Crystal & Case & Theory & Remark & Result \\
\hline
the reaction CH3C(CH)NC* → CH3CCH* + CN* on Ni/Si-terminated NiSi(111) & - & RPBE//rev-vdW-DF2 & the surface itself rearranges & activation barrier from the adsorbed reactant 0.68 eV \\
cleavage of iodine from surface-bound SiHI$_2$, with SiHI and I both staying adsorbed, on CoSi$_2$(111) terminated by silicon & - & RPBE//rev-vdW-DF2 & - & activation barrier from the adsorbed reactant 0.05 eV \\
*Mo(HCl)(NH)Cl$_3$ → *Mo(NH)Cl$_3$ + *HCl on β-Mo$_2$N(001) (Mo/N-terminated) & - & RPBE//rev-vdW-DF2 & only an estimate, as no saddle converged & activation barrier from the adsorbed reactant 0.17 eV \\
the reaction BH3* → BH2* + H* on Mo(110) precovered with 7.1 F per nm² & 1.12 nm² cell & RPBE//rev-vdW-DF2 & the layer rearranges into a higher form than its reference, and a lower one may exist & activation barrier from the adsorbed reactant 0.40 eV; reverse activation barrier from the separately adsorbed products 0.36 eV; energy of the transition state less that on the clean surface, both relative to the gas 0.92 eV \\
fragmentation of Rh(111)-bound BN(C(CH$_3$)(NCH$_3$))(CH$_3$) into adsorbed atomic boron and adsorbed N,N'-dimethylacetamidinate (Me-amd) & Me-amd: N,N'-dimethylacetamidinate & r2SCAN+rVV10//rev-vdW-DF2 & the same calculation in rev-vdW-DF2 missed its lab check; the slab's lower magnetic state isn't used & activation barrier from the adsorbed reactant 1.37 eV \\
*TiF$_3$ → *TiF$_2$ + *F on C54-TiSi$_2$(111) (Si-terminated) & - & optB88-vdW//rev-vdW-DF2 & the same calculation in rev-vdW-DF2 missed its lab check; the saddle has no imaginary mode on a rigid slab & activation barrier from the adsorbed reactant 0.61 eV \\
cleavage of iodine from surface-bound AlH(CH$_3$)I, with AlH(CH$_3$) and I both staying adsorbed, on Al$_3$Ti(110) terminated by aluminum & - & rev-vdW-DF2 & this method missed its lab check & activation barrier from the adsorbed reactant 0.07 eV; energy of the transition state relative to the gas-phase reactant -1.86 eV \\
cleavage of iodine from surface-bound SiClI, with SiCl and I both staying adsorbed, on NbSi$_2$(10$\bar{1}$2) terminated by silicon & - & RPBE//rev-vdW-DF2 & the saddle has no imaginary mode on a rigid slab; the surface itself rearranges & activation barrier from the adsorbed reactant 0.09 eV \\
SiCl$_3$CH$_2$CHCH$_2$* → CH$_2$CHCH$_2$* + SiCl$_3$* reaction on silicon-terminated IrSi(011) (axes b < a < c) & - & rev-vdW-DF2 & this method missed its lab check & activation barrier from the adsorbed reactant 1.37 eV; energy of the transition state relative to the gas-phase reactant 0.07 eV \\
reaction Mo(CH3NCH2)(N(CH3)2)* → Mo(N(CH3)2)* + CH3NCH2* on Si-terminated hexagonal MoSi2(10-11) & - & rev-vdW-DF2 & this method missed its lab check; only an estimate, as no saddle converged & activation barrier from the adsorbed reactant 0.18 eV \\
decomposition of adsorbed acetylacetonate to CH$_3$C(O)CHC(CH$_2$)O* and H* over Ru(10$\bar{1}$5) & acac: acetylacetonate & r2SCAN+rVV10//rev-vdW-DF2 & the same calculation in rev-vdW-DF2 missed its lab check & activation barrier from the adsorbed reactant 0.46 eV \\
splitting of CH$_3$C(N)NC* into CH$_3$CN* + CN* on the mixed aluminum/cobalt-terminated CoAl(110) surface & - & r2SCAN+rVV10//rev-vdW-DF2 & the same calculation in rev-vdW-DF2 missed its lab check; the energy of spin polarization is rev-vdW-DF2's; the program warned about an electronic state; the slab's lower magnetic state isn't used & activation barrier from the adsorbed reactant 0.77 eV \\
the reaction CHOH* → HCO* + H* on Si-terminated TaSi2(10-12) & - & RPBE//rev-vdW-DF2 & the surface itself rearranges & activation barrier from the adsorbed reactant 0.50 eV \\
the reaction SiCl3F* → SiCl2F* + Cl* on Si-terminated tetragonal WSi2(112) & - & optB88-vdW//rev-vdW-DF2 & the same calculation in rev-vdW-DF2 missed its lab check; DFT didn't follow the whole path; the saddle is mainly another motion than the bond's breaking & activation barrier from the adsorbed reactant 0.33 eV; energy of the transition state relative to the gas-phase reactant -0.17 eV \\
decomposition of surface-bound WO$_2$Cl to surface-bound WO$_2$ and chlorine adatom on W(110) & - & RPBE//rev-vdW-DF2 & - & activation barrier from the adsorbed reactant 0.66 eV \\
the reaction SiH2N(CH3)2* → N(CH3)2* + SiH2* on Si-terminated PtSi(011) (axes b < a < c) & - & optB88-vdW//rev-vdW-DF2 & the same calculation in rev-vdW-DF2 missed its lab check & activation barrier from the adsorbed reactant 0.55 eV \\